First-principles data

When Sn3Ru7 [C2/m] is calculated with PBEsol, the lowest zone-center optical phonon frequency (negative if imaginary) is -105.6 cm⁻¹. We ran PET-OMAD-S (machine-learned potential) on IrNb4Ti5 [P4/mmm] and found that its lowest zone-center optical phonon frequency (negative if imaginary) is 34.57 cm⁻¹. We ran MEAM (force field) on Co2Cr [Cmcm] and found that its lowest zone-center optical phonon frequency (negative if imaginary) is 93.57 cm⁻¹. When Zn3HgS4 [P3m1] (+2% biaxial strain parallel to (0001)) is calculated with PBEsol, the lowest zone-center optical phonon frequency (negative if imaginary) is 30.38 cm⁻¹. When CoMn2Ge [P4/mmm] is calculated with optPBE-vdW, the lowest zone-center optical phonon frequency (negative if imaginary) is 174.0 cm⁻¹. When SrBaSbBr [R3m] is calculated with PBEsol, the lowest zone-center optical phonon frequency (negative if imaginary) is 60.39 cm⁻¹. When Cu3Pd4Pt [Pmmm] is calculated with PET-OMAD-S (machine-learned potential), the lowest zone-center optical phonon frequency (negative if imaginary) is 85.20 cm⁻¹. When Au2BeGeSe4 [Ama2] is calculated with MACE-MPA-0 (machine-learned potential), the lowest zone-center optical phonon frequency (negative if imaginary) is -68.03 cm⁻¹. We ran PBEsol on AuNb2 [I4/mcm] and found that its lowest zone-center optical phonon frequency (negative if imaginary) is 28.56 cm⁻¹, its reflectance (589 nm) is 59.71 %, its refractive index at a wavelength of 589 nm is 3.324, its k (589 nm) is 3.782, its refractive index at a wavelength of 193 nm is 1.541 and its k (193 nm) is 1.646. We ran MACE-MPA-0 (machine-learned potential) on Al2Cu2FeMnTi2 [P-4m2] and found that its lowest zone-center optical phonon frequency (negative if imaginary) is 103.3 cm⁻¹. When PbLi8 [I4/mmm] is calculated with vdW-DF-C09, the lowest zone-center optical phonon frequency (negative if imaginary) is 106.8 cm⁻¹. We ran PBEsol on LiHf2N3 [P-3m1] and found that its lowest zone-center optical phonon frequency (negative if imaginary) is 71.34 cm⁻¹.